crystal  symmetry  case  theory  remark  result
MoSi2-type Au2Al  -  Pb_Al, 1 of 9 replaced  PET-OMat-S (machine-learned potential)  -  ΔE_sub 2.03 eV
ZrAuGe2  P4/nmm  -  r2SCAN  -  a-axis length 3.908 Å; unit-cell parameter c 9.497 Å
Sr2TiPbO6  P21/c  neutral O vacancy (site 3 of 3), 40-atom cell, from the pure elements  r2SCAN+rVV10  -  defect formation enthalpy ΔH_f 2.44 eV
Hf2MoSi2  P4/mbm  (101) surface, 11.4 Å film  TM  -  density of states within about 0.2 eV of the Fermi energy 0.503 states/eV per atom
monoclinic PbSnSSe  Cm, no. 8  -  r2SCAN+rVV10  -  calculated width of the largest electronic gap close to E_F 0.958 eV; calculated occupied-unoccupied gap 0.958 eV
tetragonal RuNi4  I4/m, no. 87  neutral C_i, periodic cell with 30 atoms  HSE06  doubtful: the average over energy may be far from the value at the Fermi level itself, and can even change the other way  density of states within about 0.4 eV of the Fermi energy 0.696 states/eV per atom
tetragonal Y3TiGa12  P4/mmm, no. 123  neutral Ti_Y (site 1 of 2), 32-atom supercell, elemental reference states  MACE-MPA-0 (machine-learned potential)  -  defect formation enthalpy ΔH_f 1.13 eV
Ag5Cu4  I4/mmm  Ni substituting for Cu (8-fold site), 25% Ni  r2SCAN+rVV10  -  density of states within about 0.4 eV of the Fermi energy 0.390 states/eV per atom
tetragonal MnFeNi6  P4/mmm, no. 123  Pd_Ni (next to 2 Fe, 2 Mn and 8 Ni), 1 of 24 replaced  PBEsol  -  density of states within about 0.4 eV of the Fermi energy 0.857 states/eV per atom; spin polarization near the Fermi level -16.80 %; M_tot per cell 38.86 Bohr magnetons; maximum site-projected spin moment 3.263 Bohr magnetons
MnCo2Ni4Pt  Fmm2  -  r2SCAN  -  ΔE_f -0.13 eV atom⁻¹
rhombohedral Ca2HgI4  R-3m, no. 166  -  rVV10  -  single-crystal elastic constant C13 8.84 GPa; single-crystal elastic constant C33 19.64 GPa; single-crystal elastic constant C44 6.60 GPa; Poisson's ratio ν_H in the Hill approximation 0.277
trigonal Pt2NiCuAl6  P3m1, no. 156  -  PBEsol  -  density of states within about 0.4 eV of the Fermi energy 0.210 states/eV per atom